According to r2SCAN + T-matrix and Boltzmann transport, the Ca_Si defect in diamond cubic silicon [Fd3̄m] (defect charge +1, spin moment 1 μ_B, off-site Ca configuration, n_def = 1×10²⁰ cm⁻³, scattering by free carriers excluded) (remark: this method missed its lab check on dopants that give free carriers; leaves out scattering by the defect's spin or reorientation; rough, as its spin state depends on the k-points; rough, as an atom is too loosely held to be harmonic; its structure depends on the supercell's size) has a mean phonon scattering rate at 1 THz due solely to defect-induced IFC changes of 70 ns⁻¹, a mean phonon scattering rate at 1.5 THz due solely to defect-induced IFC changes of 200 ns⁻¹, a mean phonon scattering rate at 2 THz due solely to defect-induced IFC changes of 15 ns⁻¹, a mean phonon scattering rate at 3 THz due solely to defect-induced IFC changes of 100 ns⁻¹, a mean phonon scattering rate at 4 THz due solely to defect-induced IFC changes of 190 ns⁻¹ and a mean phonon scattering rate at 6 THz due solely to defect-induced IFC changes of 180 ns⁻¹.
At the r2SCAN + T-matrix and Boltzmann transport level, interstitial Li in 4H-SiC [P63mc] (4H polytype, charge +1, no free-carrier scattering, 1e20 defects/cm³) (remark: this method missed its lab check on dopants that give free carriers; the defect's scattering is probably a little low) shows a mean phonon scattering rate at 2 THz due solely to defect-induced IFC changes of 0.034 ns⁻¹, a mean phonon scattering rate at 3 THz due solely to defect-induced IFC changes of 0.16 ns⁻¹, a mean phonon scattering rate at 4 THz due solely to defect-induced IFC changes of 0.51 ns⁻¹, a mean phonon scattering rate at 6 THz due solely to defect-induced IFC changes of 2.8 ns⁻¹, a mean phonon scattering rate at 8 THz due solely to defect-induced IFC changes of 15 ns⁻¹ and a mean phonon scattering rate at 12 THz due solely to defect-induced IFC changes of 60 ns⁻¹.
At the r2SCAN + T-matrix and Boltzmann transport level, the Mn_Al defect in sapphire (alumina) (1 × 10^20 defects per cm^3, each with charge +1 and 3 unpaired electrons, no phonon scattering by free carriers) (remark: this method missed its lab check on dopants that give free carriers; the defect's scattering is probably a little low; leaves out scattering by the defect's spin or reorientation) shows a mean phonon scattering rate at 2 THz due solely to defect-induced IFC changes of 0.059 ns⁻¹, a mean phonon scattering rate at 3 THz due solely to defect-induced IFC changes of 0.35 ns⁻¹, a mean phonon scattering rate at 4 THz due solely to defect-induced IFC changes of 1.2 ns⁻¹, a mean phonon scattering rate at 6 THz due solely to defect-induced IFC changes of 6.8 ns⁻¹, a mean phonon scattering rate at 8 THz due solely to defect-induced IFC changes of 21 ns⁻¹ and a mean phonon scattering rate at 12 THz due solely to defect-induced IFC changes of 60 ns⁻¹.
At the r2SCAN + T-matrix and Boltzmann transport level, C on Zn's site in wurtzite ZnO [P63mc] (charge +2, C relaxed off the site, no free-carrier scattering, 1e20 defects/cm³) (remark: this method missed its lab check on dopants that give free carriers; the defect's scattering is probably a little low; rough, as an atom is too loosely held to be harmonic) shows a mean phonon scattering rate at 1.5 THz due solely to defect-induced IFC changes of 120 ns⁻¹, a mean phonon scattering rate at 2 THz due solely to defect-induced IFC changes of 120 ns⁻¹, a mean phonon scattering rate at 3 THz due solely to defect-induced IFC changes of 120 ns⁻¹ and a mean phonon scattering rate at 4 THz due solely to defect-induced IFC changes of 120 ns⁻¹.